Computed values

formula & space group & theory & result & measured \\
\hline
CuRu2Zr3 & P4/mmm, No. 123 & r2SCAN & minimum Zr–Ru interatomic distance 2.81 Å; minimum Zr–Cu interatomic distance 2.83 Å & - \\
Ag12ZnSn3 & P4/mmm & r2SCAN & Fermi-level DOS projected onto Ag 4d orbitals (per eV per Ag atom) 0.050; Fermi-level DOS projected onto Zn 3d orbitals (per eV per Zn atom) 0.005; Fermi-level DOS projected onto Sn 5s orbitals (per eV per Sn atom) 0.086; Fermi-level DOS projected onto Sn 5p orbitals (per eV per Sn atom) 0.63 & - \\
CoF6Ru & R-3, No. 148 & r2SCAN+U & ⟨q_Bader⟩(Co) 1.61 e; ⟨q_Bader⟩(Ru) 2.24 e; ⟨q_Bader⟩(F) -0.64 e & - \\
AlCa2Ge3Ir4 & P-4m2, No. 115 & r2SCAN & Fermi-level DOS projected onto Ca 3d orbitals (per eV per Ca atom) 0.26; Fermi-level DOS projected onto Ir 5d orbitals (per eV per Ir atom) 0.37; Fermi-level DOS projected onto Al 3p orbitals (per eV per Al atom) 0.33; Fermi-level DOS projected onto Ge 4s orbitals (per eV per Ge atom) 0.058; Fermi-level DOS projected onto Ge 4p orbitals (per eV per Ge atom) 0.27 & - \\
MoPt & P4/mmm, No. 123 & r2SCAN & shear elastic modulus 160 GPa; tensile modulus 404 GPa; Poisson ratio (ν) 0.26; calculated density 15.9 g/cc; bulk modulus of elasticity 285 GPa; universal anisotropic index 1.1 & MoPt (phase not stated): density = 15.7 g/cm³ (approximate) \\
CaGaIn & P6_3mc, No. 186 & r2SCAN & C11 110 GPa; C12 37.7 GPa; C13 20.5 GPa; C33 80.0 GPa; C44 49.6 GPa & - \\
Ca3Ag3Sb2As & P-62m & r2SCAN & Fermi-level DOS projected onto Ca 3d orbitals (per eV per Ca atom) 0.002; Fermi-level DOS projected onto Ag 4d orbitals (per eV per Ag atom) 0.001; Fermi-level DOS projected onto Sb 5s orbitals (per eV per Sb atom) 0.00; Fermi-level DOS projected onto Sb 5p orbitals (per eV per Sb atom) 0.004; Fermi-level DOS projected onto As 4s orbitals (per eV per As atom) 0.002; Fermi-level DOS projected onto As 4p orbitals (per eV per As atom) 0.010 & - \\
FNO & P2_12_12_1, No. 19 & r2SCAN+rVV10 shifted to the HSE06 gap & direct absorption onset at α = 1 μm⁻¹ 5.15 eV; computed optical absorption onset relative to Eg 0.24 eV; direct absorption onset at α = 10 μm⁻¹ 5.22 eV; direct-transition absorption coefficient α(589 nm) 0.00 per μm; photovoltaic efficiency limit of a 0.5 μm film from direct optical transitions 0.0 % & - \\
Ba3Ca2FO12P3 & P6_3/m, No. 176 & r2SCAN & energy separation between the two highest valence bands 0.00 eV & - \\
LaMg5Sn2 & Immm & r2SCAN & minimum Mg–Sn interatomic distance 2.88 Å; minimum La–Sn interatomic distance 3.33 Å & - \\
ZnVMoO4 & C2/c & r2SCAN+U shifted to the HSE06 gap & computed optical absorption onset relative to Eg 0.50 eV; direct absorption onset at α = 10 μm⁻¹ 2.78 eV; direct-transition absorption coefficient α(589 nm) 0.00 per μm; photovoltaic efficiency limit of a 0.5 μm film from direct optical transitions 9.2 % & - \\
Ca3MgS8Y3 & R-3m, No. 166 & r2SCAN & ε2 at 0.5 eV excluding the intraband (Drude) term 0.14; ε2 at 0.75 eV excluding the intraband (Drude) term 0.03; ε2 at 1 eV excluding the intraband (Drude) term 0.01; ε2 at 1.25 eV excluding the intraband (Drude) term 0.02; ε2 at 1.5 eV excluding the intraband (Drude) term 0.59; ε2 at 2 eV excluding the intraband (Drude) term 0.20 & - \\